Crystal; Space group; Case; Functional; Remark; Result
PtAu3In2; C2/m; -; PET-OMAD-S (machine-learned potential); doubtful: it relaxed to a cell whose proportions differ from the given one's by over 8%; bulk modulus K 120 GPa
Y10In3Te3; P-62m, hexagonal; neutral In_Te, 32 atoms per supercell; DFT-LDA; -; density of states within about 0.4 eV of the Fermi energy 0.889 states/eV per atom
Ti2WCu; P4/mmm, tetragonal; neutral v_Ti, 32 atoms per supercell; BEEF-vdW; -; density of states within about 0.4 eV of the Fermi energy 1.019 states/eV per atom
RbNbS3; Cm, monoclinic; I_S (site 3 of 4), substituted fraction x = 1/18; HSE06 hybrid DFT; -; ΔE_sub 0.44 eV
Cd3ZnSTe3; R3m; neutral Cd-on-Zn antisite, 32-atom cell; HSE06 hybrid DFT; -; "average outward breathing displacement of the defect's nearest neighbours 0.120 Å; maximum host-atom displacement 0.159 Å"
Y3Cu3Sb4; I-43d, cubic; As_Sb, substituted fraction x = 1/16; GGA-PBEsol; -; ΔE_sub -0.09 eV
Zr2TiMnS6; R3; -; HSE06 hybrid DFT; doubtful; max. atomic spin moment m_s 4.283 μB
bismuth(III) phosphate(100); Cmcm, orthorhombic; 7.0 Å thick layer; GGA-PBEsol; -; conduction band minimum below the vacuum level 4.20 eV
Fe3Co2(110); P4/mmm, tetragonal; 5.9 Å thick layer; GGA-PBEsol; -; E_vac − E_F 4.97 eV
Hf3ZrC2N2; R3m, rhombohedral; Si_C (next to 3 Hf and 3 Zr), substituted fraction x = 1/8; GAM; -; density of states within about 0.4 eV of the Fermi energy 0.248 states/eV per atom
Ti3WNi2(110); P4/mmm, tetragonal; 8.7 Å thick layer; r2SCAN meta-GGA; -; E_vac − E_F 4.38 eV
ZrVAg(110); P4/nmm, tetragonal; 8.6 Å thick layer; GGA-PBEsol; -; specific surface energy 1.82 J/m²